Calculated properties

Q: What does PW91 give for TiZr2N3 [I4/mmm]?
A: The electronic density of states near the Fermi level (within about 0.2 eV) is 0.380 states/eV per atom.

Task: estimate the GW (G0W0@PBE) result for Al2AsSb [P-4m2] (+1% biaxial strain in the (001) plane).
Answer: theoretical lowest direct bandgap 1.366 eV

Task: estimate the DFT (PBEsol) result for rocksalt ScN [#225].
Answer: electronic density of states near the Fermi level (within about 0.2 eV) 0.029 states/eV per atom, G_H 167.2 GPa, aggregate Young's modulus Y (VRH) 398.0 GPa, elastic stiffness coefficient c11 429.5 GPa, elastic stiffness coefficient c12 106.5 GPa and elastic stiffness coefficient c44 171.1 GPa

Task: estimate the DFT (r2SCAN) result for ZrTiN2 [#166].
Answer: volume 10.8 Å^3/atom